rutile SnO2 [P42/mnm], Tc on Sn's site, charge +2, spin 1/2, about D2h symmetry, nucleus: O with 1 Tc at 1.89 Å and 2 Sn at 2.21 Å, 1.89 Å from the atom with the most spin, mean of 2 alike by r2SCAN on HSE06 geometries (remark: in a test radical the isotropic part was over 25% off the all-electron value) => Fermi contact hyperfine coupling a_iso of ¹⁷O 2.14 MHz, anisotropic ¹⁷O hyperfine coupling constant b (A∥ = a + 2b) 2.32 MHz
HfO2 [Pca21], N on O's site next to Ti on Hf's site, charge 0, spin 1/2, on the O site with 3 Hf at a mean 2.10 Å, about C1 symmetry, nucleus: O with 3 Hf at 2.11 to 2.21 Å and 1 Ti at 2.28 Å, 2.68 Å from the atom with the most spin by HSE06 hybrid DFT (remark: this charge is never the stable one; the electron may be partly the host's own) => Fermi contact hyperfine coupling a_iso of ¹⁷O -18.6 MHz, anisotropic ¹⁷O hyperfine coupling constant b (A∥ = a + 2b) -6.11 MHz, ¹⁷O CQ -2.09 MHz, electric field gradient asymmetry parameter 0.31, Voronoi spin population of the atom 0.037 electrons, s-projected spin magnetization within the atom's PAW sphere 0.002 electrons
monoclinic ZrO2 [P21/c], Cr on Zr's site, charge -1, spin 3/2, about C1 symmetry, nucleus: O with 1 Cr at 2.09 Å and 3 Zr at 2.15 to 2.26 Å, 2.09 Å from the atom with the most spin by HSE06 hybrid DFT => Fermi contact hyperfine coupling a_iso of ¹⁷O 2.30 MHz, anisotropic ¹⁷O hyperfine coupling constant b (A∥ = a + 2b) 0.80 MHz, ¹⁷O CQ -1.85 MHz, electric field gradient asymmetry parameter 0.30, Voronoi spin population of the atom 0.006 electrons, s-projected spin magnetization within the atom's PAW sphere -0.001 electrons
α-Al2O3 [R-3c, no. 167], La–Y defect pair (LaAl–YAl), charge +1, spin 1/2, about C1 symmetry, nucleus: O with 4 Al at 1.86 to 1.98 Å, 2.61 Å from the atom with the most spin by r2SCAN on HSE06 geometries (remark: in a test radical the isotropic part was over 25% off the all-electron value) => Fermi contact hyperfine coupling a_iso of ¹⁷O -3.73 MHz, anisotropic ¹⁷O hyperfine coupling constant b (A∥ = a + 2b) -4.62 MHz
HfZrO4 [Pc], N on O's site next to Ta on Hf's site, polar orthorhombic phase, Hf and Zr in alternate (001) planes, charge +1, spin 1/2, on the O site with 2 Hf and 1 Zr at a mean 2.11 Å, about C1 symmetry, nucleus: O with 2 Hf at 2.03 to 2.16 Å and 1 Zr at 2.15 Å, 2.68 Å from the atom with the most spin by PBEsol on HSE06 geometries (remark: this charge is never the stable one) => Fermi contact hyperfine coupling a_iso of ¹⁷O -9.73 MHz, anisotropic ¹⁷O hyperfine coupling constant b (A∥ = a + 2b) -8.46 MHz, ¹⁷O CQ 1.54 MHz, Voronoi spin population of the atom 0.053 electrons
cubic Y2O3 [Ia-3], Ca on Y's site, charge 0, spin 1/2, on the Y site with 6 O at a mean 2.28 Å, about C1 symmetry, nucleus: O with 4 Y at 2.22 to 2.37 Å, 2.99 Å from the atom with the most spin by DD-PBE0 on HSE06 geometries (remark: a lower, rearranged state exists) => Fermi contact hyperfine coupling a_iso of ¹⁷O -6.20 MHz, anisotropic ¹⁷O hyperfine coupling constant b (A∥ = a + 2b) -6.10 MHz, ¹⁷O CQ 0.96 MHz, Voronoi spin population of the atom 0.033 electrons
monoclinic Ga2O3, Fe–Li defect pair (FeGa–LiGa), charge -2, spin 5/2, on the Ga site with 6 O at a mean 2.00 Å and the Ga site with 6 O at a mean 2.00 Å, about C1 symmetry, nucleus: O with 3 Ga at 1.85 to 2.11 Å and 1 Fe at 2.08 Å, 2.08 Å from the atom with the most spin by PBEsol on HSE06 geometries => Fermi contact hyperfine coupling a_iso of ¹⁷O -10.1 MHz, anisotropic ¹⁷O hyperfine coupling constant b (A∥ = a + 2b) -3.02 MHz, ¹⁷O CQ -2.92 MHz, Voronoi spin population of the atom 0.096 electrons
hafnon (HfSiO4), P–vacancy defect pair (PSi–VO), charge 0, spin 1/2, about Cs symmetry, nucleus: O with 1 P at 1.61 Å and 2 Hf at 2.25 to 2.31 Å, 2.25 Å from the atom with the most spin by HSE06 hybrid DFT (remark: this charge is never the stable one) => Fermi contact hyperfine coupling a_iso of ¹⁷O 7.85 MHz, anisotropic ¹⁷O hyperfine coupling constant b (A∥ = a + 2b) 0.50 MHz, ¹⁷O CQ -5.05 MHz, electric field gradient asymmetry parameter 0.38, Voronoi spin population of the atom 0.004 electrons, s-projected spin magnetization within the atom's PAW sphere -0.001 electrons
diamond (C), Mg–O defect pair (MgC–OC), charge 0, spin 1, about Cs symmetry, nucleus: O with 2 C at 1.42 Å and 1 Mg at 1.73 Å, part of the defect, 2.08 Å from the atom with the most spin by PBEsol on HSE06 geometries (remark: the ground state is unsure) => Fermi contact hyperfine coupling a_iso of ¹⁷O -92.2 MHz, anisotropic ¹⁷O hyperfine coupling constant b (A∥ = a + 2b) -7.50 MHz, ¹⁷O CQ -11.8 MHz, Voronoi spin population of the atom 0.104 electrons
periclase (MgO), N–Na defect pair (NO–NaMg), charge +1, spin 1/2, about Cs symmetry, nucleus: O with 6 Mg at 2.09 to 2.17 Å, 2.7 Å from the atom with the most spin, mean of 2 alike by DD-PBE0 on HSE06 geometries (remark: this charge is never the stable one) => Fermi contact hyperfine coupling a_iso of ¹⁷O -4.94 MHz, anisotropic ¹⁷O hyperfine coupling constant b (A∥ = a + 2b) -4.45 MHz, Voronoi spin population of the atom 0.023 electrons
zircon-type ZrSiO4, vacancy on the Si sublattice (VSi), charge 0, spin 1, about C1 symmetry, nucleus: O with 2 Zr at 1.97 Å, 2.44 Å from the atom with the most spin by r2SCAN on HSE06 geometries (remark: a lower, rearranged state exists; the state is in doubt; in a test radical the isotropic part was over 25% off the all-electron value) => Fermi contact hyperfine coupling a_iso of ¹⁷O -7.22 MHz, anisotropic ¹⁷O hyperfine coupling constant b (A∥ = a + 2b) -4.36 MHz
rutile TiO2, substitutional Co impurity at the Ti site (CoTi), charge -2, spin 3/2, about D2h symmetry, nucleus: O with 3 Ti at 1.95 to 1.97 Å, 4.53 Å from the atom with the most spin, mean of 2 alike by r2SCAN on HSE06 geometries (remark: in a test radical the isotropic part was over 25% off the all-electron value) => Fermi contact hyperfine coupling a_iso of ¹⁷O -0.28 MHz, anisotropic ¹⁷O hyperfine coupling constant b (A∥ = a + 2b) -0.21 MHz
hexagonal GeO2, Al–Si defect pair (AlGe–SiGe), charge +1, spin 1, about C1 symmetry, nucleus: O with 1 Al at 1.68 Å and 1 Ge at 1.73 Å, 2.95 Å from the atom with the most spin by r2SCAN on HSE06 geometries (remark: in a test radical the isotropic part was over 25% off the all-electron value) => Fermi contact hyperfine coupling a_iso of ¹⁷O -11.4 MHz, anisotropic ¹⁷O hyperfine coupling constant b (A∥ = a + 2b) -9.00 MHz